indium(I) bromide in Pm-3m by DFT (PBE) => ρ 5.063 g/cm3, mean nearest-neighbour (NN) spacing 3.462 angstrom, a-axis lattice constant 3.997 angstrom, mean distance d_avg of the 8 nearest atoms from the In site 3.462 angstrom [expt.: InBr (orthorhombic, Cmcm): density = 4.96 g/cm³]